First-principles data

hydroxylated α-Al2O3(0001), with 15.3 bridging OH per nm², band of the Al-O stretch of OH bonded to two Al (one mode per cell) at the reacting site after the step O-H* + MoF6 → O-MoF5* + HF, 1.4 nm² cell
functional: PBEsol
remark: the product may have lower forms
average length of the stretching bonds: 1.809 angstrom

surface reaction Ru(CH2CHCHCH2)* + O* ⟶ Ru(CH2CHCHCH)* + OH* on the Ru(10-11) slab
functional: RPBE//rev-vdW-DF2
remark: this method puts whole depositions too far uphill
ΔE of reaction with adsorbates at infinite separation: 0.34 eV

free-standing porous graphene (one hexagon of six atoms removed, all 6 edge atoms singly H-terminated) with one HCl molecule on it
functional: transition-state theory on RPBE-D3(0) on r²SCAN+rVV10 geometries
remark: not checked against measurements; rough, by a factor of ten or more; no tunnelling
log10(rate/s⁻¹) for single-pore barrier crossing from the gas (p = 1 bar, T = 25 °C): -32.4
log10(rate/s⁻¹) for single-pore barrier crossing from the gas (p = 1 bar, T = 400 °C): -11.8

substrate-free HfO2 film with a thickness of 6 cation layers, cut parallel to the (001) plane of the polar Pca21 crystal, polar axis along c, 1×2 supercell (52 Å²) with 2 OH⁻ adsorbed on the positive surface and 2 H⁺ on the negative surface, 1 Ba substituting for Hf and 1 oxygen vacancy, dopants in the outermost cation layer of the positive polar surface
functional: LDA on r²SCAN+rVV10 geometries
remark: not checked against measurements
solution energy (taking up rock-salt BaO and giving off monoclinic HfO2): -1.888 eV per Ba

amorphous InGaZnO4 of low density (5.53 g/cm³), In atom (bonded to 5 O; 3.97 Å from the defect) at an O vacancy holding one H (charge -1; as H on metal; the missing O was bonded to 1 In and 2 Zn; nearest metals Zn at 1.2 Å, In at 1.9 Å, Zn at 2.1 Å, Ga at 3.1 Å and Zn at 3.7 Å)
functional: LAK on r²SCAN geometries
remark: such values missed their lab check, which had only other elements; a learned potential made the glass; metals trap two of the electrons, and in HSE06 such forms are almost never as stable as charge +1; includes a lasting rearrangement of the glass
C_Q (e²qQ/h) of ¹¹⁵In: -143 MHz

Be-doped rock-salt MgO (1 Be replacing Mg in 16 formula units), epitaxial (001) film, 0% in-plane biaxial strain, R3m symmetry, axes apc ≤ bpc
functional: PBEsol
remark: not checked against measurements; includes local shifts around the defects
average polar shift of Mg in the a direction: 0.017 angstrom
mean Mg polar displacement ⟨ub⟩: 0.017 angstrom
avg. Mg polar shift ∥ c: 0.017 angstrom
ionic dipole moment per unit volume from formal charges: 11.0 μC/cm²

amorphous In-Ga-Zn oxide (In:Ga:Zn = 3:1:2), O atom (bonded to 3 In and 1 Zn; 2.84 Å from the defect) at an O vacancy (charge +2; the missing O was bonded to 1 In and 2 Zn; nearest metals Zn at 2.2 Å, In at 2.6 Å, Zn at 2.9 Å, Zn at 3.2 Å and In at 3.2 Å)
functional: r²SCAN
remark: such values missed their lab check; a learned potential made the glass
¹⁷O quadrupolar coupling constant C_Q: 3.44 MHz
electric field gradient asymmetry parameter: 0.60

AlN(0001) with 3/4 ML of F (1 ML = one per top-layer Al atom), surface Al atom (bonded to F and 3 N; 1.7 Å below the adsorbate-free surface's top heavy atom; one of 4 alike) beside reacted SiCl4 (split into Cl3Si (on F) and Cl (on Al)), adsorbed at an areal density of 1.00/nm²
functional: r²SCAN ΔSCF on r²SCAN+rVV10 geometries
remark: its lab check passed, but had no case like this; the slab has an unscreened polarization field; other products may be lower
Al 2p3/2 XPS shift due to final-state effects, measured from the substrate's own peak: 0.41 eV

step c-[CH2CH2CH2CHCHCH](ad) → chd(ad) + H(ad) on the (110) facet of W, chd: 1,3-cyclohexadiene
functional: harmonic transition-state theory on rev-vdW-DF2
remark: this method missed its lab check on barriers
base-10 logarithm of the forward reaction rate constant in s⁻¹ at 200 °C: 11.0
base-10 logarithm of the forward reaction rate constant in s⁻¹ at 300 °C: 11.4
base-10 logarithm of the forward reaction rate constant in s⁻¹ at 400 °C: 11.6
common logarithm of the rate constant of the back reaction in s⁻¹ per site, at 300 °C and unit coverages: 6.0

methanol adsorbed on clean GaN(10-10), molecularly adsorbed at 1.01 per nm²
functional: ωB97M-V//r²SCAN+rVV10
remark: not checked against measurements; at best metastable, as a reacted form is lower in r2SCAN+rVV10
E_slab+ads − E_slab − E_ads,free: -1.24 eV

amorphous Si3N4 with areal densities of 4.3 × 10¹⁴ NH2/cm² and 4.3 × 10¹⁴ NH/cm², surface N atom (bonded to 3 Si, and to Hf of the adsorbate; 1.5 Å below the adsorbate-free surface's top heavy atom) beside intact adsorbed HfCl4, adsorbed at an areal density of 0.86/nm²
functional: HSE06 ΔSCF on r²SCAN+rVV10 geometries
remark: its lab check passed, but had no case like this; one small patch, and a learned potential made the glass; the surface is metastable, as it has a lower form
binding energy Eb of the nitrogen 1s level with respect to the vacuum level of the surface without adsorbates (calibrated to one measured line): 402.11 eV
N 1s core-level shift with respect to the substrate line: 1.04 eV

silicon impurity at the CSL Σ3 (111)[1-10] symmetric tilt boundary in face-centred cubic copper, solute in place of a boundary-plane Cu atom, 1 per 0.66 nm²
functional: r²SCAN
remark: this method missed its lab check
E_seg vs. substitutional solute in bulk Cu (E_seg < 0: segregation favored): -0.02 eV

Ge–O bond cleavage in Ge(OH)3-OGeH3 (a cluster model of GeO2) by H3PO4 in aqueous solution, extra explicit waters: 3, etchant: 1 M, mechanism: associative
functional: ωB97M-V/SMD//B3LYP-D4
remark: this method missed its lab check
ΔG of the reactant complex vs. separated reactants (25 °C): 17.3 kJ mol⁻¹
G_rel of the 1st TS (forming Ge–O bond, 25 °C, zero at separated reactants): 29.1 kJ mol⁻¹
Gibbs free energy of the first intermediate (adduct) relative to the separated reactants at 25 °C: 22.7 kJ mol⁻¹
Gibbs free energy of the second transition state (H transfer) relative to the separated reactants at 25 °C: 26.9 kJ mol⁻¹
Gibbs free energy of the second intermediate (adduct) relative to the separated reactants at 25 °C: 26.2 kJ mol⁻¹
ΔG(TS3, Ge–O cleavage) vs. separated reactants at 25 °C: 34.2 kJ mol⁻¹

a-InGaZnO (In:Ga:Zn = 1:2:1), O atom (bonded to 1 In, 1 Ga and 1 Zn; 3.00 Å from the defect) at an O vacancy (charge 0; the missing O was bonded to 1 Ga and 3 Zn; nearest metals Zn at 1.5 Å, Zn at 1.6 Å, Zn at 1.6 Å, Ga at 2.7 Å and In at 3.5 Å)
functional: r²SCAN
remark: not checked against measurements; a learned potential made the glass; with the core hole its sign may differ
initial-state contribution to the O 1s binding energy shift from the average over O atoms in the defect-free film: 0.05 eV
O 1s binding energy shift in the initial-state approximation, relative to the same atom without the defect: -0.08 eV

Ba3Ga2Al3 (P63/mmc), r2SCAN structure
functional: r²SCAN
mean Fermi velocity vF: 4.36 ×10⁵ m/s

reaction chd* → cyclo[CH2CHCHCHCHCH]* + H* on Si-terminated C54-TiSi2(111), chd: 1,3-cyclohexadiene
functional: rev-vdW-DF2
carbon-hydrogen distance in the activated complex (bond being broken): 1.54 angstrom
abs(ν_imag) at the TS, rigid slab: 850 1/cm
q_Bader(ads) at the TS: -0.77 e
zero-point energy correction to the forward activation energy: -0.17 eV

the reaction HCl* → Cl* + H* on Al/Ni-terminated NiAl(110) precovered with 8.5 O per nm², 0.94 nm² cell
functional: harmonic transition-state theory on RPBE//rev-vdW-DF2
remark: the barrier may be too high, as the path starts above the reactants' lowest state; the surface itself rearranges; the layer rearranges into a higher form than its reference, and a lower one may exist
log10 of the reactive sticking coefficient at 300 °C, neglecting site blocking by the layer: -9.9

gaseous Ir(CO)2, name: dicarbonyliridium
functional: ωB97M-V//ωB97X-D3(BJ)
remark: not checked against measurements; unsure, as CCSD(T) disagrees; includes a large, rough spin-orbit shift
vertical first electron affinity: 0.90 eV

beta-gallium(III) oxide (C2/m), point defect Cu_Ga, Ga site in a shell of 6 O, mean radius 2.00 Å, charge states 0 and -1 with net moments of 2 μB and 1 μB respectively
functional: HISS
ΔQ in the one-dimensional configuration coordinate diagram (0/-1): 1.85 amu^½ Å
largest single-atom relaxation between charge states 0 and -1: 0.18 angstrom

one adsorbed copper atom on a dimerized Si(100)-(2×1) surface whose dimer atoms each carry a single chlorine atom
functional: transition-state theory on HSE06//r²SCAN+rVV10 with r²SCAN+rVV10's prefactor
remark: the same calculation in r2SCAN+rVV10 missed its lab check on barriers; the adatom is metastable, as it's lower once it enters or rearranges the surface; may depend on the cell and k-mesh
jump rate per path along the easiest diffusion direction at 25 °C: 5.4e+08 s⁻¹
jump rate per path along the easiest diffusion direction at 100 °C: 3.4e+09 s⁻¹
jump rate per path along the easiest diffusion direction at 250 °C: 2.7e+10 s⁻¹
jump rate per path along the easiest diffusion direction at 400 °C: 8.8e+10 s⁻¹

perovskite BaTiO3 with 5 Ba replaced by Ca in a supercell of 8 formula units, Pmm2 structure, single quasi-random cell, no applied stress, pseudo-cubic axes a, b, c from shortest to longest
functional: LDA
remark: not checked against measurements; the perovskite cell's tilts and polarity may come from its cation order; the cell is polar, so this may be a frozen ferroelectric's response; includes local shifts around the defects
ionic dipole moment per unit volume from formal charges: 30.7 μC/cm²

SiO2 etching by aqueous OH⁻ plus N(CH3)4⁺ (cluster Si(OSiH3)2(OH)-OSiH3, Si-O bond broken), with 3 extra water molecules treated explicitly, 1 mol L⁻¹ preassembled etchant, via an associative pathway
functional: ωB97M-V/C-PCM//B3LYP-D4
remark: this method missed its lab check; the change with temperature is unreliable
log10 of the pseudo-first-order Eyring rate constant per bond in s⁻¹ at 80 °C and 1 mol/L preassociated etchant: 2.6

Ta (Im-3m), in biaxial tension in (111), equal strains in the plane, free along its normal
functional: RPBE
remark: past the first instability in r2SCAN
average biaxial true stress at 20% equibiaxial strain: 31.2 GPa
average biaxial true stress at 22% equibiaxial strain: 31.9 GPa
average biaxial true stress at 24% equibiaxial strain: 32.2 GPa
average biaxial true stress at 26% equibiaxial strain: 32.2 GPa
average biaxial true stress at 28% equibiaxial strain: 31.9 GPa
average biaxial true stress at 30% equibiaxial strain: 31.3 GPa

orthorhombic FeAl6 (Cmcm), crystal structure from r2SCAN, cell edges b, a, c in order of increasing length
functional: PBEsol
resistivity–mean free path product for transport along a, constant-λ approximation: 54.1 ×10⁻¹⁶ Ω m²
resistivity–mean free path product for transport along b, constant-λ approximation: 15.7 ×10⁻¹⁶ Ω m²
c-axis ρ₀λ figure of merit in the constant-mean-free-path approximation: 18.5 ×10⁻¹⁶ Ω m²
resistivity × mean free path (constant MFP, based on direction-averaged conductivity): 22.0 ×10⁻¹⁶ Ω m²

tetragonal LaPd2Si2 (I4/mmm)
functional: r²SCAN + Boltzmann transport
remark: this method missed its lab check
electron-phonon resistivity at 295 K along [100]: 25.1 uOhm cm
c-axis phonon-limited resistivity at 295 K: 10.5 uOhm cm
direction-averaged phonon-limited resistivity at 295 K: 17.2 uOhm cm

Sr-doped polar orthorhombic Hf0.25Zr0.75O2 (Pca2₁) with Sr on 3.12% of cation sites and charge-compensating vacancies on 1.56% of O sites, fully relaxed, single Zr24Hf7SrO63 SQS
functional: r²SCAN
remark: not checked against measurements
lattice constant a: 5.288 angstrom
unit-cell edge b: 5.067 angstrom
unit-cell parameter c: 5.112 angstrom

orthorhombic copper disulfide (Pnnm), relaxed using the r2SCAN functional, c the shortest axis and b the longest
functional: r²SCAN
specific Sharvin conductance, (111) plane: 0.617 ×10¹⁵ S/m²

aqueous conversion of [ZrCl(OH)3(H2O)2] (distorted octahedral, singlet) to [ZrCl(OH)3(H2O)3] (capped octahedral, singlet), balanced with H2O(l)
functional: LC-ωPBE-D3(BJ)/SMD//B3LYP-D4 with no outer waters
remark: not checked against measurements
ΔG° at 25 °C: 35.6 kJ mol⁻¹

OCH3-covered SiO2(101) in the α-cristobalite phase with an areal density of 4.9 OCH3/nm², reaction OMe* + aniline → NHPh* + MeOH, slab cell with a surface area of 1.63 nm²
functional: r²SCAN+rVV10
H–O separation at the saddle point for the bond that forms: 1.22 angstrom
N–Si separation at the saddle point for the bond that forms: 1.90 angstrom
O–Si separation at the saddle point for the bond that breaks: 1.98 angstrom
H–N separation at the saddle point for the bond that breaks: 1.25 angstrom
lower bound for the imaginary normal-mode frequency of the first-order saddle point: 993 1/cm
zero-point energy correction to the transition-state energy relative to the separated reactants: -0.04 eV

hydrogenated amorphous silicon carbide (SiC:H) with 42% H (modelled as Si40C44H60), reaction Si-H + HF → Si-F + H2 of one molecule with one Si-H bond, at one 1.5 Å bond picked for a low product, with the attacked Si bonded to 1 H and 3 C, and the leaving H to 1 Si
functional: rev-vdW-DF2 on r²SCAN+rVV10 geometries
remark: the same calculation in r2SCAN+rVV10 missed its lab check on reaction energies; the glass is a bond-switching model
reaction energy (relative to the gas-phase molecule and pristine glass, by-product in the gas phase, negative if exothermic): -1.44 eV

cubic Nb3Al2N (P4132), r2SCAN-relaxed structure
functional: HSE06
mean Fermi velocity vF: 3.04 ×10⁵ m/s

orthorhombic nickel monoboride (Cmcm), a < c < b
functional: r²SCAN + Boltzmann transport with electron-phonon scattering
remark: this method missed its lab check
electron-phonon resistivity at 295 K along [100]: 11.6 uOhm cm
b-axis phonon-limited resistivity at 295 K: 9.33 uOhm cm
c-axis phonon-limited resistivity at 295 K: 8.16 uOhm cm
electron-phonon resistivity ρe-ph at 295 K (inverse of the orientationally averaged conductivity): 9.50 uOhm cm
electron mean free path at 295 K, ρλ/ρph: 11.5 nm